Calculations on an O atom (neighbours Ga at 1.82 Å (which has 3 O), Ga at 1.89 Å (4 O), In at 2.22 Å (5 O); 2.98 Å from the defect) at an O vacancy (charge +2; the missing O was bonded to 1 Ga and 2 Zn; nearest metals Ga at 2.5 Å, Zn at 2.8 Å, Zn at 2.9 Å, In at 3.0 Å and Ga at 3.7 Å) in amorphous InGaZnO₄ with a low mass density of 4.75 g cm⁻³ with LAK on r2SCAN geometries (remark: such values missed their lab check; a learned potential made the glass) yield a ¹⁷O quadrupolar coupling constant C_Q of 4.96 MHz and an asymmetry parameter η of the electric field gradient tensor of 0.29.
With RPBE on rescaled r2SCAN geometries, we obtain for a substrate-free layer, 1.16 nm thick, parallel to the (100) plane of Ir (space group Fm3̄m) (6-atomic-layer slab, ordered O adsorption on the top side at a coverage of 6.7 × 10¹⁴ atoms/cm²) (remark: this method missed its lab check on elements' work functions) an average work function of the top and bottom surfaces of 5.73 eV.
Calculations on a Mg atom occupying a C lattice site in 3C-SiC (space group F4̄3m) (charge state +4, off-site Mg (interstitial–vacancy-like), free-carrier scattering neglected, defect concentration 1×10²⁰ cm⁻³) with r2SCAN + T-matrix and Boltzmann transport (remark: this method missed its lab check on dopants that give free carriers; the defect's scattering is probably a little low; may not be converged in the phonon mesh) yield a loss of lattice thermal conductivity (LTC) at 300 K of 64 % and an extra thermal resistivity at T = 300 K of 3.5 m K/kW.
Calculations on an O atom (bonded to 1 In and 3 Zn; 2.97 Å from the defect) at an O vacancy holding one H (charge -1; as H on metal; the missing O was bonded to 1 In and 3 Zn; nearest metals In at 1.4 Å, Zn at 1.8 Å, Zn at 2.1 Å, Zn at 2.7 Å and Zn at 3.3 Å) in amorphous indium-zinc oxide (1:3 In:Zn) with r2SCAN meta-GGA (remark: such values missed their lab check; a learned potential made the glass; it may ionize in a larger cell; metals trap two of the electrons, and in HSE06 such forms are almost never as stable as charge +1) yield a ¹⁷O quadrupolar coupling constant C_Q of 2.74 MHz and an asymmetry parameter η of the electric field gradient tensor of 0.81.
With r2SCAN+rVV10 with HSE06 band edges, we obtain for a La atom occupying a Sn lattice site in alpha-SnO (at the chemical-potential limit giving the lowest formation energy, Δμ(La) = -5.58 eV, Δμ(Sn) = 0 eV (elemental references)) (remark: an unsure finite-size correction; not checked against measurements) a formation energy at the VBM for charge state +1 of 1.57 eV and an E_form (EF at midgap) of 1.71 eV.
Calculations on an isolated Cu adatom on a pseudomorphic Ag monolayer on Mo(110) with r2SCAN+rVV10 (remark: not checked against measurements; the clean slab's structure differs between functionals; the added element's arrangement is assumed) yield an adatom migration barrier for hopping in the most favorable direction of 0.284 eV and an exchange diffusion barrier with a surface atom of 0.855 eV.
With a collision-limit estimate on ωB97M-V//PBE0-D3(BJ), we obtain for the gas-phase reaction MgCl(OH) → MgCl + OH (remark: not checked against measurements) an upper bound on log10(k∞/s⁻¹) at 200 °C of -33.2, an upper bound on log10(k∞/s⁻¹) at 300 °C of -24.5 and an upper bound on log10(k∞/s⁻¹) at 400 °C of -18.4.
Calculations on the etch step ClF3(g) → ClF (near the surface, with no covalent bond to it) + 2 F (together on the site's own Si), with the surface's Si-Si (the named bond) parted (the first reaction of ClF3 near the Si-Si back bond of (*Si)3SiF) on mono-F-terminated Si(111), one F per top-layer Si (1.15 nm² surface cell) with rev-vdW-DF2//r2SCAN+rVV10 (remark: not checked against measurements) yield an adsorption energy of the reactant in the initial state, negative when bound of -0.19 eV and a ΔE from the separated reactants to the product of -3.84 eV.